Computed values

1. Pt$_{2}$Si in I4/mmm, freestanding [110]-oriented nanowire, 0.92 nm in diameter,, 24 atoms per repeat, as Pt16Si8: r²SCAN Fermi-level density of states D(E$_{F}$) after broadening (E$_{F}$ lying in the energy gap) 0.127 states/(eV atom)
2. the transition state of the gas-phase ligand exchange RuOF4 + SiH2Cl2 → RuOClF3 + SiH2ClF, singlet path, step 2 of 2: ωB97X-D3(BJ) Ru–F distance (bond broken in the reaction) 2.13 Å, ruthenium-fluorine bond order from Mayer analysis for the bond that the reaction breaks 0.36, Si–Cl distance (bond broken in the reaction) 2.31 Å, silicon-chlorine bond order from Mayer analysis for the bond that the reaction breaks 0.60, Ru–Cl distance (bond formed in the reaction) 2.35 Å, Mayer bond order of the Ru–Cl bond formed in the reaction 0.75
3. TaSi$_{2}$ in P6$_{2}$22, C40 structure, in tension along [0001], other stresses relaxed: r²SCAN (remark: past the first instability in r2SCAN) minimum Si–Si distance at maximum stress among atoms that are neighbors in the unstrained crystal 2.63 Å, largest separation of initially neighboring silicon atoms at the highest stress reached 2.93 Å, shortest Ta–Si bond length at peak stress among bonds present in the unstrained crystal 2.66 Å, largest separation of initially neighbouring tantalum and silicon atoms at the highest stress reached 2.95 Å
4. hafnon (HfSiO$_{4}$), B$_{\mathrm{Si}}$–H$_{\mathrm{i}}$ pair, charge +1, spin 1/2, about C1 symmetry, nucleus: O with 1 B at 1.55 Å and 2 Hf at 2.33 to 2.46 Å, with the most spin: HSE smallest-magnitude principal value of the ¹⁷O hyperfine tensor 71.2 MHz, oxygen-17 hyperfine interaction tensor eigenvalue with the middle absolute value 72.1 MHz, principal component of A(¹⁷O) with the largest absolute value -310 MHz, core spin-polarisation contribution to A$_{iso}$(¹⁷O) 108 MHz
5. Ge(100)-2×1 with both atoms of every dimer capped by a single H, reaction Ge-H* + ZrCp(NMe2)3 → Ge-NMe2* + ZrH(C5H5)(NMe2)2 (ligand's swap with surface hydrogen), 1.28 nm² cell: ωB97M-V//r²SCAN+rVV10 (remark: not checked against measurements) pre-reaction adsorption energy, negative when bound -0.78 eV, energy of reaction between isolated reactants and isolated products 0.65 eV, reaction energy to the adsorbed product state, referenced to the separated reactants, before desorption -0.04 eV, product desorption energy 0.69 eV
6. HfO2 in Pca21, La on Hf's site next to a vacancy of O, charge 0, spin 1/2, on the O site with 3 Hf at a mean 2.10 Å, about C1 symmetry, nucleus: Hf with 6 O at 2.04 to 2.20 Å, with the most spin: DD-PBE0 on HSE06 geometries (remark: the electron may be partly the host's own) local spin population from Voronoi analysis 0.263 electrons
7. m-Hf$_{0.5}$Zr$_{0.5}$O$_{2}$ in P21/c with Se replacing anions on 6.25% of anion sites, stress-free, one quasi-random Hf16Zr16O60Se4 cell: GGA-PBEsol (remark: not checked against measurements) orientationally averaged ε$_{∞}$ 5.96
8. gallium zinc oxide (amorphous, 1 Ga per 5 Zn), O atom (of a hydroxyl; neighbours Ga at 1.90 Å (which has 4 O), Zn at 2.08 Å (4 O), Zn at 2.26 Å (5 O); H at 1.012 Å; 1.01 Å from the defect) at interstitial H (charge +1; as a hydroxyl; nearest metals Ga at 2.4 Å, Zn at 2.4 Å, Zn at 2.5 Å, Ga at 2.6 Å and Zn at 2.7 Å), 1 eV broadening, energy scale calibrated to ZnO's measured peak: r²SCAN with a full core hole (remark: such values missed their lab check; a learned potential made the glass) O K-edge absorption onset at a cross section of 0.25 Mb 533.99 eV, E$_{centroid}$ (O K-edge XAS, 528–548 eV) 539.59 eV, O K-edge XANES peak energy (peak 1 of 2) 537.8 eV, hν at the 2nd of 2 O K-edge absorption maxima 539.8 eV
9. otherwise hydrogen-terminated Si(110) surface, band of the Si-H stretch of SiH bonded to three Si (2 modes per cell) beside the reacting site before the step Ge2H6(g) → GeH3* + GeH3* (at two bonded surface atoms (bare Si and bare Ge)), 1.3 nm² cell: r²SCAN+rVV10 intensity-weighted centroid of the harmonic frequencies 2141 1/cm, anharmonicity-corrected wavenumber (Morse model) 2060 1/cm, harmonic vibrational frequency upon H-to-D isotopic substitution 1539 1/cm
10. H$_{2}$O$_{2}$* → 2 OH* on Cl-precovered Ir(111) (7.8 Cl/nm²), 1.03 nm² cell: harmonic transition-state theory on r²SCAN+rVV10//rev-vdW-DF2 (remark: the same calculation in rev-vdW-DF2 missed its lab check on clean surfaces' barriers; the saddle has no imaginary mode on a rigid slab; the layer rearranges into a higher form than its reference, and a lower one may exist; the search may have missed a lower arrangement of the layer; any barrier to entering the layer is left out; the saddle is mainly another motion than the bond's breaking) log10 of the reactive sticking probability at 300 °C, assuming no blocking by the layer -0.1
11. wurtzite GaN in P63mc, As on N's site next to a vacancy of Ga, charge -3: r²SCAN mean Bader charge on 2 Ga atoms at 3.7 Å from the defect centre 1.61 e
12. CoSi$_{2}$ in Fm$\bar{3}$m, fluorite-type structure, in tension along [211], other stresses relaxed: RPBE true stress in tension at 1% strain 1.77 GPa, true stress in tension at 2.5% strain 4.30 GPa, true stress in tension at 5% strain 7.96 GPa, true stress in tension at 7.5% strain 10.8 GPa
13. tetragonal GeO$_{2}$, V$_{\mathrm{Ge}}$–H$_{\mathrm{i}}$ pair, charge -3, Cs symmetry, local vibrational mode: the 2nd highest of 2, a bend or wag of H across its bond to O: RPBE at r²SCAN's lattice vibrational frequency in the harmonic approximation 1185 1/cm
14. clean W(110), C atom (bonded to H and 2 C, and to 2 W of the surface; one of 3 alike) of intact adsorbed (benzene)(1,3-cyclohexadiene)ruthenium, coverage 0.88 per nm²: RPBE ΔSCF on r²SCAN+rVV10 geometries (remark: not checked against measurements; partly dissociated, with a bond stretched by over 18%) core-level C 1s binding-energy shift (relative to C bonded to H, 2 C and Ru in gaseous Ru(C6H6)(chd), a weighted mean over 8 such atoms, after adding the adsorbate-free surface's work function) -0.65 eV
15. amorphous SiO2 with 2.1 OSiMe3 and 2.1 OH per nm², one impact of a neutral 50 eV Ar atom, incident along the normal, aimed at a point 0.1 Å from the highest Si atom, on a line that passes 1.55 Å from H 1.8 Å above the top and 1.67 Å from H 1.9 Å above the top, slab at 0 K, at the moment of the greatest force on the projectile: RPBE on r²SCAN geometries (remark: not checked against measurements; one trajectory, not a mean; a learned potential made the glass) relative potential energy (reference: substrate at rest, projectile far from the surface) 26.92 eV
16. decomposition of surface-bound CH$_{3}$CH$_{2}$OH to surface-bound CH$_{3}$CHOH and H on Rh(111) with 3.0 coadsorbed CH$_{2}$CHCH$_{2}$ per nm², 1.01 nm² cell: harmonic transition-state theory on rev-vdW-DF2 (remark: this method missed its lab check on clean surfaces' barriers) log10 of the forward rate coefficient in s⁻¹ at 200 °C 5.5, log10 of the forward rate coefficient in s⁻¹ at 300 °C 6.6, log10 of the forward rate coefficient in s⁻¹ at 400 °C 7.4, log₁₀(k_−1/s⁻¹), reverse step, per site with θ = 1 for each reacting adsorbate, T = 300 °C 8.1
17. bimolecular gas-phase O-transfer step from Rh(CH$_{2}$CHCH$_{2}$)(CO)$_{2}$ + N$_{2}$O to RhO(CH$_{2}$CHCH$_{2}$)(CO)$_{2}$ + N$_{2}$: CCSD(T)//ωB97X-D3(BJ) (remark: the same calculation in ωB97M-V missed its lab check on activation energies; part of the path wasn't followed, so the barrier may be higher; a far lower saddle may exist; its basis overbinds saddles with such heavy atoms, so the barrier is probably too low) enthalpy barrier at 298 K with respect to the free reactants on the singlet potential energy surface 162.4 kJ/mol
18. dissociation of adsorbed N(CH$_{3}$)$_{2}$ into adsorbed CH$_{3}$NCH$_{2}$ and H on Co/Si-terminated CoSi(100) at a preadsorbed Si coverage of 12.8 nm⁻², 1.17 nm² cell: rev-vdW-DF2 (remark: not checked against measurements; the surface itself rearranges) ΔE$_{rxn}$ (species adsorbed separately) 0.25 eV
19. α-Al$_{2}$O$_{3}$, Cl$_{\mathrm{O}}$–Ge$_{\mathrm{Al}}$ pair, charge +1, spin 1/2, about C1 symmetry, nucleus: O with 3 Al at 1.85 to 2.01 Å and 1 Ge at 2.18 Å, 2.18 Å from the atom with the most spin: HSE (remark: this charge is never the stable one) ¹⁷O isotropic hyperfine coupling constant -52.4 MHz, A$_{dip}$(¹⁷O) (A∥ = A$_{iso}$ + 2A_dip) -12.1 MHz, local spin population from Voronoi analysis 0.073 electrons, site-projected net spin of s character (PAW sphere) 0.006 electrons, spin-up minus spin-down p occupation in the atom's PAW sphere 0.057 electrons
20. rearranged clean β-Si$_{3}$N$_{4}$(0001) + 2.7 adsorbed HF per nm², 1.50 nm² cell: r²SCAN+rVV10 (remark: a rebuilt layer, which a real surface needn't reach; from a provisional projection) pre-modification mean ICOHP of the back bonds to Si that survive, at surface N that becomes bonded to 1 added H -10.50 eV, avg. ICOHP (N–Si back bonds, intact), after modification, surface N bound to 1 added H -8.37 eV
21. gas-phase abstraction Ir(cod)Cp + OH → Ir(cyclo[CH2CH2CHCHCH2CHCHCH])Cp + H2O, cod: 1,5-cyclooctadiene: ωB97M-V//ωB97X-D3(BJ) κ$_{Eckart}$ (highest TS, 100 °C) 1, κ$_{Eckart}$ (highest TS, 200 °C) 1, κ$_{Eckart}$ (highest TS, 300 °C) 1, κ$_{Eckart}$ (highest TS, 400 °C) 1
22. single Ge atom adsorbed on a suspended h-BN monolayer: r²SCAN+rVV10 (remark: the conduction band edge is a weakly bound state; such values missed their lab check) charge-state transition level (2+/+) under the CBM 7.02 eV, charge-state transition level (+/0) under the CBM 4.54 eV, charge-state transition level (0/-) under the CBM 0.81 eV
23. single Ga adatom supported on a MoSe$_{2}$ monolayer sheet: r²SCAN+rVV10 (remark: this method missed its lab check on barriers; the program warned about an electronic state; may depend on the cell and k-mesh) lowest-barrier direction's hop activation energy 0.148 eV
24. gaseous Se(NEt2)(OH), name: (diethylamido)(hydroxo)selenium: binary-encounter-Bethe (BEB) theory on Hartree-Fock orbitals with an ωB97M-V threshold (remark: not checked against measurements) electron energy at the peak of the ionisation cross section 76 eV
25. additional O atom in a-Ru$_{50}$Ti$_{50}$, mean over cells, most stable site half filled in equilibrium with ideal triplet O2 gas: PBEsol on rescaled r²SCAN geometries (remark: not checked against measurements; a learned potential made the glass) log₁₀[p$_{gas}$(25 °C)/bar] -134.9, log₁₀[p$_{gas}$(100 °C)/bar] -105.9, log₁₀[p$_{gas}$(400 °C)/bar] -54.6
26. wurtzite AlN in P63mc, B on Al's site next to Y on Al's site, charge +1, spin 1/2, about Cs symmetry, nucleus: Y with 5 N at 2.15 to 2.96 Å, part of the defect, 2.96 Å from the atom with the most spin: PBEsol on HSE06 geometries local spin population from Voronoi analysis 0.001 electrons
27. a-InGaZnO (In:Ga:Zn = 2:1:3), O atom (bonded to 2 In and 2 Zn; 2.97 Å from the defect) at an O vacancy holding two H (charge +2; as one H on metal and a hydroxyl; the missing O was bonded to 3 In and 1 Zn; nearest metals In at 2.1 Å, In at 2.1 Å, Zn at 2.5 Å, In at 2.6 Å and Zn at 3.2 Å): HSE06 on r²SCAN geometries (remark: such values missed their lab check; a learned potential made the glass) oxygen-17 quadrupolar coupling C_Q -1.48 MHz
28. otherwise clean GaP(110), reaction SH* → S* + H* (decomposition of an adsorbed fragment; the group's H moves to a surface P atom that is three or more bonds from its site, and its S atom bonds to a surface Ga atom that is two bonds from its site) at two bonded surface atoms (Ga-SH and P-H), 1.25 nm² cell: rev-vdW-DF2//r²SCAN+rVV10 (remark: r2SCAN+rVV10 missed its lab check on barriers) E$_{TS}$ − E$_{IS}$ (activation barrier from the start of the path) 0.64 eV, E$_{b}$,rev from an intermediate state 0.03 eV
29. clean GaN(10$\bar{1}$0) but for one Si atom in the closest like top site not directly bonded to the site, reaction NH3(g) + CH3* → NH2* + CH4(g) (exchange with a surface group; the molecule's H atom bonds to the surface group's C atom, and the rest of the molecule stays on the surface) at a surface Ga atom, a neighbouring N bears H, 1.32 nm² cell: r²SCAN+rVV10 (remark: not checked against measurements; a barrierless path may exist; its electronic state is in doubt) transition-state energy relative to the adsorbed state 1.07 eV, TS energy vs. separated reactants -0.90 eV, reverse activation barrier measured from the adsorbed final state 0.46 eV
30. β-Ga$_{2}$O$_{3}$ in C2/m, vanadium substitutional on Ga, charge +1, spin 1/2, on the Ga site with 6 O at a mean 2.00 Å, about Cs symmetry, nucleus: Ga with 4 O at 1.82 to 1.89 Å, 3.34 Å from the atom with the most spin, mean of 2 alike: HSE (remark: the isotropic part lacks core polarization) isotropic hf interaction constant a of ⁶⁹Ga 5.41 MHz, anisotropic part (A∥ − a$_{iso}$)/2 of the ⁶⁹Ga hyperfine interaction 0.40 MHz
31. indium zinc oxide (amorphous, 1 In per 1 Zn), O atom (of a hydroxyl; neighbours Zn at 2.04 Å (which has 4 O), Zn at 2.12 Å (4 O), In at 2.36 Å (5 O); H at 0.974 Å; 0.97 Å from the defect) at interstitial H (charge -1; as a hydroxyl; nearest metals Zn at 2.3 Å, Zn at 2.5 Å, In at 2.8 Å, Zn at 3.3 Å and In at 3.3 Å): r²SCAN (remark: such values missed their lab check; a learned potential made the glass; it may ionize in a larger cell; metals trap two of the electrons, and in HSE06 such forms are almost never as stable as charge +1) oxygen-17 quadrupolar coupling C_Q -5.64 MHz, η (EFG) 0.84
32. InGaZnO$_{4}$ in P2/m, W$_{\mathrm{In}}$–Zn$_{\mathrm{Ga}}$ pair, Ga and Zn ordered in rows, charge +1, spin 1/2, on the In site with 6 O at a mean 2.19 Å, about C1 symmetry, nucleus: O with 1 W at 2.03 Å, 1 Zn at 2.04 Å and 2 In at 2.21 to 2.24 Å, 2.03 Å from the atom with the most spin: PBEsol on HSE06 geometries ¹⁷O isotropic hyperfine coupling constant -8.35 MHz, A$_{dip}$(¹⁷O) (A∥ = A$_{iso}$ + 2A_dip) -3.93 MHz, eQV_zz/h at the ¹⁷O nucleus -0.71 MHz, local spin population from Voronoi analysis 0.041 electrons